Calculated properties

Crystal	Space group	System	Method	Remark	Result
monoclinic CdZn7S8	Pm, monoclinic	Al substituting for Zn (Al_Zn) (site 4 of 7), 1 out of 14	SevenNet-0 (machine-learned potential)	-	substitutional energy -0.42 eV
CaSn2	R-3m	-	HSE06	-	calculated bandgap 0.00 eV
Mg2ZrTi	-	film, in (110) orientation,, film thickness ~8 Å	LDA	-	work function 3.76 eV
tetragonal SrPt2GaAl	I-4m2, tetragonal	Co substituting for Pt (Co_Pt), 1 out of 10	r²SCAN	-	density of states N(E) averaged over approximately E_F ± 0.4 eV 0.483 states/eV per atom
rhombohedral Ir2CoPt	R3m, rhombohedral	(11-20) slab, 5.4 Å thick film	PBEsol	-	density of states N(E) averaged over approximately E_F ± 0.2 eV 1.428 states/eV per atom; electron spin polarization in an energy window around E_F -12.76 %; largest atomic spin magnetic moment 1.894 Bohr magnetons
orthorhombic PtSnTe	Pca2_1, orthorhombic	-	PET-OMAD-S (machine-learned potential)	-	enthalpy of formation -0.53 eV per atom
ZrTi2NbN4	P4mm	Hf substituting for Ti (site 1 of 2), 1 in 8	r²SCAN	-	lattice constant a 3.117 Å; c lattice constant 8.771 Å; average nearest-neighbor distance at the 6-coordinate dopant site 2.212 Å; atomic volume change ΔΩ/Ω_0 1.149 %
monoclinic Ga3Al2P4Sb	Cm, monoclinic	-	PET-MAD-S 1.6 (machine-learned potential)	-	Hill-averaged shear modulus G_H 43.43 GPa; Hill-averaged Young's modulus 108.4 GPa; Poisson's ratio (Voigt–Reuss–Hill average) 0.248; hardness (Vickers, empirical estimate) 6.557 GPa; longitudinal sound velocity v_l (polycrystalline) 5.794 km/s; polycrystalline transverse sound velocity 3.352 km/s
CsRb7As2I2	Pm	-	r²SCAN	-	enthalpy of formation -0.86 eV per atom
monoclinic Zr2Sn3S3Se7	Cm, monoclinic	-	r2SCAN+D3(BJ)	-	lattice constant a 23.59 Å; b-axis length 3.757 Å; c lattice constant 8.884 Å
rhombohedral Cd7STe6	R3m, rhombohedral	neutral Te-site vacancy (V_Te) (site 6 of 6), 42-atom cell, μ_i = μ_i(pure element)	HSE06	-	E_form 2.78 eV
BiInSb2Te6	-	2D sheet	HSE12	-	calculated width of the largest electronic gap close to E_F 0.776 eV; calculated gap between the highest occupied and lowest unoccupied levels 0.776 eV
triclinic NbV3O10	P1, triclinic	-	SevenNet-0+D3(BJ) (machine-learned potential)	-	Hill-averaged shear modulus G_H 48.05 GPa; Hill-averaged Young's modulus 123.2 GPa; maximum zone-centre phonon frequency ω_max of the modelled cell 903.0 cm^-1; formation energy referenced to the C2/c phases of Nb2O5 and V2O5 5.878 meV/atom; Poisson's ratio (Voigt–Reuss–Hill average) 0.282; longitudinal sound velocity v_l (polycrystalline) 5.994 km/s
tetragonal MnZnGa2	P4/mmm, tetragonal	Al substituting for Zn (Al_Zn), 1 out of 8	PBEsol	-	density of states N(E) averaged over approximately E_F ± 0.4 eV 0.354 states/eV per atom; total magnetic moment per cell 0.001 Bohr magnetons; largest atomic spin magnetic moment 2.963 Bohr magnetons
Cd5Zn2S6Se	R3m	neutral Cd vacancy (site 2 of 5), 42-atom cell, from the pure elements	PBEsol	doubtful	E_form 3.93 eV
Ti5Pd	P4/mmm	(110) surface, 6.1 Å film	r²SCAN	-	average nearest-neighbor distance 2.703 Å; height difference between the highest and lowest nuclei in the film 4.074 Å; shortest nearest-neighbor distance 2.639 Å